Computed values

compound  space group  system  functional  remark  result  measured
BaPtCdGa2  #119  uniaxial [110] strain of -2.25%  r2SCAN-L  -  density of states within about 0.2 eV of the Fermi level 0.641 states/eV per atom  -
ordered YSi0.5Ge0.5  #38  -  r2SCAN+SOC  -  density of states within about 0.2 eV of the Fermi level 0.449 states/eV per atom; mean Fermi velocity 4.926 10⁵ m/s  -
A15 V3Si  -  -  LDA (VWN)  -  density of states within about 0.2 eV of the Fermi level 1.568 states/eV per atom  -
CrS  P63/mmc  on the lattice of CrSe  PBEsol+SOC  -  density of states within about 0.2 eV of the Fermi level 0.764 states/eV per atom; largest spin moment on one atom 3.389 μB; largest orbital moment on one atom, in size 0.022 μB  unstrained CrS (monoclinic, C2/c): ordered moment 3.4 μB (for Cr, neutron diffraction)
ZrTaAu8  #83  -  DFT-HSE06  -  density of states within about 0.2 eV of the Fermi level 0.437 states/eV per atom  -
Y2Ir6B  Fm-3m  +2% biaxial strain in the (001) plane  DFT-PBEsol  -  density of states within about 0.2 eV of the Fermi level 0.475 states/eV per atom; energy relative to the unstrained cell 14.55 meV/atom; mean in-plane stress, positive in tension 7.451 GPa  -
Rh4AuPb3  #123  -  vdW-DF-cx  -  density of states within about 0.2 eV of the Fermi level 0.424 states/eV per atom  -
Nb5CuAl4  P4/mmm  +1.6% biaxial strain in the (110) plane  DFT-r2SCAN  -  density of states within about 0.2 eV of the Fermi level 0.536 states/eV per atom; energy relative to the unstrained cell 1.438 meV/atom; mean in-plane stress, positive in tension 1.090 GPa  -
Ce2S2Cl5  #65  -  GAM  -  density of states within about 0.2 eV of the Fermi level 1.169 states/eV per atom; largest spin moment on one atom 0.000 μB  -
CaIrPb2  Cmcm  +1% biaxial strain in the (001) plane  SG4  -  density of states within about 0.2 eV of the Fermi level 0.520 states/eV per atom  -
NiAgPd3Al  #187  -  TASK  doubtful  density of states within about 0.2 eV of the Fermi level 0.354 states/eV per atom  -
LaSc4Ga5  #123  -  DFT-r2SCAN  -  density of states within about 0.2 eV of the Fermi level 0.438 states/eV per atom  -